{"compound": "Sr2VWO6", "space_group": "Fm-3m", "method": "r²SCAN+U", "net magnetization [Bohr magnetons per atom]": 0.00}